First-principles data

r²SCAN+rVV10 predicts that the zinc-blende phase of GaN in which zinc substitution for 18.8% of the cations is compensated by vacancies on 6.25% of the nitrogen sublattice (stress-free, one quasi-random Ga39Zn9N45 cell) has a Ga effective coordination number of 3.8, an average length of bonds to Ga of 1.936 Å, a Zn effective coordination number of 3.3, an average length of bonds to Zn of 1.962 Å, a N effective coordination number of 3.9 and an average length of bonds to N of 1.940 Å. r2SCAN predicts that an O atom (bonded to 1 In, 2 Ga and 1 Zn; 3.63 Å from the defect) at interstitial H (charge +1; as a hydroxyl; nearest metals Ga at 2.3 Å, Zn at 2.6 Å, Zn at 2.7 Å, Ga at 2.9 Å and In at 3.1 Å) in a-InGaZnO₄ (low density, 5.53 g/cc) (remark: not checked against measurements; a learned potential made the glass; without the cell's charged background, about 0.2 eV higher per unit of positive charge; with the core hole its sign may differ) has an initial-state ΔBE(O 1s) vs. the O mean in the defect-free film of 0.34 eV and an initial-state O 1s core-level binding energy shift relative to the same atom in the defect-free structure of 0.16 eV. LC-ωPBE-D3(BJ)/SMD//B3LYP-D4 with no outer waters predicts that the aqueous equilibrium [MnF5]²⁻ + F⁻ ⇌ [MnF6]³⁻ (remark: the same calculation in ωB97M-V/SMD missed its lab check; the method's mean absolute error on like measurements is 8.8 log units) has a log10 of the stability constant at 25 °C of -1.2. ωB97M-V//ωB97X-D3(BJ) gives gaseous MoH2Cl4 (name: tetrachlorodihydridomolybdenum) (remark: not checked against measurements; unsure, as CCSD(T) disagrees; the neutral has a lower form) an adiabatic electron affinity including structural rearrangement of the anion of 4.36 eV. r²SCAN+rVV10 gives a silicon dangling bond back-bonded to three oxygen atoms near the interface of SiO₂ with Si₀.₇₅Ge₀.₂₅(001) coherently strained to Si (3.6 Å into the amorphous SiO2 from interface 2, total charge 0, reaction: Si-H + H2O → Si-OH + H2) (remark: one path at one site in one model; not checked against measurements) a forward activation energy of 1.50 eV. HSE06 on r²SCAN geometries gives a Zn atom (neighbours O at 1.83, 1.90 and 1.92 Å; nearest metal Zn at 2.83 Å; 2.49 Å from the defect) at an O vacancy (charge +2; the missing O was bonded to 2 In and 2 Zn; nearest metals Zn at 1.9 Å, In at 2.2 Å, In at 2.3 Å, Zn at 2.5 Å and In at 3.6 Å) in a-InGaZnO (In:Ga:Zn = 3:1:2) (remark: such values missed their lab check; a learned potential made the glass) a ⁶⁷Zn NMR quadrupolar coupling parameter C_Q of 52.3 MHz and an electric field gradient asymmetry parameter of 0.53. transition-state theory on rev-vdW-DF2//r²SCAN+rVV10 (no better than guessing on published processes) predicts that the initial uptake of bis(cyclopentadienyl)cobalt with no inhibitor on clean W(110) vs. amorphous SiO₂ with 4.1 OH/nm² (precursor at 10 Pa) (remark: this method missed its lab check on sticking probabilities; first steps on ideal surfaces, not a film's selectivity; one patch of a glass that a learned potential made; the slab has a lower form; this approach missed its lab check on selectivity; uptake on W(110) may be too high) has a log10 uptake rate on W(110) minus log10 uptake rate on SiO₂ at 150 °C of 11.5, a log10 uptake rate on W(110) minus log10 uptake rate on SiO₂ at 250 °C of 9.1 and a log10 uptake rate on W(110) minus log10 uptake rate on SiO₂ at 350 °C of 7.5. rev-vdW-DF2//r²SCAN+rVV10 predicts that the reaction Hf(hfac)3* + Hhfac(g) → Hf(hfac)4* + H* (on O) at a top Hf atom (originally bonded to 6 O) on bare monoclinic HfO2(-111) (1.31 nm² cell) (remark: not checked against measurements; a state may be metastable; crowded by its periodic images) has a reaction energy ΔE for taking up the ligand of -0.78 eV.